DFT results

At the DD-r2SCAN level, Be on Si's site next to interstitial F in 4H-SiC [P63mc] (in its lowest form at each charge) (remark: not checked against measurements) shows a relaxation volume in charge state -1 with the Fermi level at the valence band maximum of 8.2 Å³, a relaxation volume (charge state -1, electron reservoir at the CBM) of 7.7 Å³, a rate of change of the formation energy with equibiaxial tensile strain in (001), charge -1, Fermi level at the top of the valence band of 7 meV/%, a minimum ∂E_form/∂ε over orientations, uniaxial tension along [100] with lateral relaxation, charge state -1, Fermi level at Ev of -5 meV/% and a formation energy change per unit tensile strain under [100] uniaxial stress, highest value over orientations, q = -1, EF at the valence band maximum of 18 meV/%.

According to DD-r2SCAN, a complex of an interstitial H atom and Sr incorporated on the Hf sublattice (Hᵢ–Sr_Hf) in polar orthorhombic HfO₂ [#29] (in its lowest form at each charge) (remark: not checked against measurements) has a relaxation volume in charge state -1 with the Fermi level at the valence band maximum of 14.9 Å³, a relaxation volume (charge state -1, electron reservoir at the CBM) of 13.1 Å³, a rate of change of the formation energy with equibiaxial tensile strain in (001), charge -1, Fermi level at the top of the valence band of -286 meV/% and a linear coefficient of E_f(ε) for uniaxial stress in the [100] direction, ε > 0 in tension, charge state -1, εF at the VBM of -63 meV/%.

According to DD-r2SCAN, a complex of P incorporated on the N sublattice and Be incorporated on the Ga sublattice (P_N–Be_Ga) in hexagonal GaN (in its lowest form at each charge) (remark: not checked against measurements) has a relaxation volume in charge state -1 with the Fermi level at the valence band maximum of 7.1 Å³, a relaxation volume (charge state -1, electron reservoir at the CBM) of 1.1 Å³, a rate of change of the formation energy with equibiaxial tensile strain in (001), charge -1, Fermi level at the top of the valence band of -112 meV/%, a minimum ∂E_form/∂ε over orientations, uniaxial tension along [100] with lateral relaxation, charge state -1, Fermi level at Ev of -48 meV/% and a formation energy change per unit tensile strain under [100] uniaxial stress, highest value over orientations, q = -1, EF at the valence band maximum of -17 meV/%.

According to DD-r2SCAN, Mg on Al's site next to Zr on Al's site in alpha-Al2O3 [R-3c] (in its lowest form at each charge) (remark: not checked against measurements) has a relaxation volume in charge state +1 with the Fermi level at the valence band maximum of 15.6 Å³ and a relaxation volume (charge state +1, electron reservoir at the CBM) of 23.6 Å³.